Simulation summary

r²SCAN+rVV10 gives an antiparallel bilayer of PtSe2 with its upper layer shifted 5/12 of the cell's long diagonal from AbC CbA stacking (at -4% biaxial strain, sites lettered from the bottom, anions in capitals, AbC AcB is at 1/3) (remark: not checked against measurements) a relative energy ΔE (reference: AbC AcB stacking) of 10.13 meV per unit cell, a distance from the top atomic plane of the lower layer to the bottom atomic plane of the upper layer of 3.220 Å and a change in electrostatic potential from the bottom vacuum to the top vacuum of 39.6 mV.
r²SCAN+rVV10 gives an anti-aligned SnS2 bilayer with a lateral offset midway between those of AbC AcB and AbC BaC stacking (sites lettered from the bottom, anions in capitals) (remark: not checked against measurements) a relative energy ΔE (reference: AbC AcB stacking) of 16.40 meV per unit cell and a distance from the top atomic plane of the lower layer to the bottom atomic plane of the upper layer of 3.201 Å.